Calculated properties

| Compound | Case | Theory | Remark | Reverse E_a relative to isolated adsorbed products [eV] |
|---|---|---|---|---|
| reaction H2* + Cl* → HCl* + H* on Al-terminated Al3Ta(110) precovered with 8.6 Cl per nm² | in-plane cell area 1.4 nm² | optB88-vdW//rev-vdW-DF2 | the same calculation in rev-vdW-DF2 missed its lab check on clean surfaces' barriers; the surface itself rearranges; the layer rearranges into a lower form than its reference; the layer has a lower arrangement that the search missed; may include a further rebuilding of the surface | 1.62 |